- Cd1 Nb1 O7 V1 Zn1 (space group P1, No. 1), (001) biaxial strain, ε_∥ = -3%, ε_⊥ = 0: DFT (PBE) m_e* 1.96 m_e
- Ba1 Ca1 O6 Ti1 Zr1 (space group F-43m, No. 216), cell parameters taken from SrCaTiZrO6: DFT (PBE) m_e* 0.61 m_e
- Mo1 S4 W1 (space group P-6m2, No. 187), (0001) plane strained biaxially by +2.4%: GFN1-xTB (tight binding) (remark: doubtful: it relaxed to a cell whose proportions differ from the given one's by over 8%) m_e* 0.78 m_e
- Ge2 Hf1 O8 Sn1 (space group I-4, No. 82): DFT (PBE) m_e* 0.26 m_e
- HfTi3O8 (space group C222): GFN1-xTB (tight binding) (remark: doubtful) m_e* 1.19 m_e
- As1 B3 P2 (space group I-4m2, No. 119), [100] axis strained uniaxially by +1%: DFT (PBEsol) m_e* 0.32 m_e
- B2Te5 (space group I4/m): DFT-LDA m_e* 0.33 m_e
- W2TeO9 (space group Cmmm), +4.5% shear strain between [100] and [001]: WC (remark: doubtful) m_e* 0.20 m_e
- Cu2InGaO4 (space group P-3m1): DFT (PBE) m_e* 0.45 m_e
- Hf2 S6 Ti1, 2D slab: DFT (PBEsol) m_e* 0.50 m_e
- Sc2GaAlO6 (space group Cm): mBJ (remark: doubtful) m_e* 1.19 m_e
- B2 Ca1 O6 Pt1 (space group R-3, No. 148), (10-10) plane strained biaxially by +1%: PW91 (remark: doubtful) m_e* 2.79 m_e
- MgZnGe2O6 (space group R3): PBE+D3(BJ) m_e* 0.27 m_e
- Al1 Ga3 P4 (space group Cm, No. 8), (001) plane strained biaxially by +1.5%: DFT (PBE) m_e* 0.18 m_e
- Na2 Nb1 O6 Ta1 (space group R-3, No. 148), [0001] axis strained uniaxially by -1%: DFT-LDA (remark: doubtful: the result may have an error that comes from the set-up or the analysis) m_e* 0.45 m_e
- nickel oxide (NiO) (space group R-3m, No. 166): MS2 m_e* 1.01 m_e
- NaBaZrBiO6 (space group F-43m), -2.4% biaxial strain in the (001) plane: DFT (PBE) m_e* 0.34 m_e
- Ga2 S1 Se1 (space group P-6m2, No. 187), (0001) biaxial strain, ε_∥ = -3.6%, ε_⊥ = 0: rev-vdW-DF2 (remark: doubtful) m_e* 0.39 m_e
- trigonal lithium niobate: DFT-LDA (remark: doubtful) m_e* 1.27 m_e
- silver sulfide bromide (Ag3SBr) (space group R3, No. 146): rSCAN m_e* 0.22 m_e
- Ge1 O8 Si2 Sn1 (space group Cmmm, No. 65): r2SCAN meta-GGA m_e* 0.33 m_e
- As3 Ga8 P5 (space group Pm, No. 6): DFT (PBE) m_e* 0.15 m_e
- zirconium germanate (ZrGeO4) (space group P-4m2, No. 115): r2SCAN meta-GGA m_e* 0.29 m_e
- C2 Si1 Zr1 (space group P3m1, No. 156): r2SCAN meta-GGA (remark: doubtful) m_e* 0.58 m_e